Calculated properties

PBEsol gives Fr$_3$CsBr$_4$Cl$_4$ (Amm2) a mean Cs–neighbor distance (5 nearest neighbors) of 3.453 Å.